Computed values

| Compound | Symmetry | System | Functional | Remark | Result |
|---|---|---|---|---|---|
| Ba4PdRh7Cd4 | Cm, #8 | - | r²SCAN+D3(BJ) | doubtful: it includes the strain energy of another functional's geometry | mixing energy relative to BaPd2Cd and BaRh2Cd in the Pmmn structure 8.581 meV atom⁻¹ |
| CrAlSe3 | Cmc21, #36 | sheet, 2 layers | r²SCAN+rVV10 | - | electron affinity χ 5.13 eV |
| Ca2ZnNAs | P21/m, #11 | - | PET-OMAD-S+D3(BJ) (machine-learned potential) | - | enthalpy of formation -1.00 eV per atom |
| MoAl5 | R-3c, #167 | substitutional platinum on the molybdenum site, 1 in 8 | MS-B86bl | doubtful: it includes the strain energy of another functional's geometry | substitution energy 0.09 eV |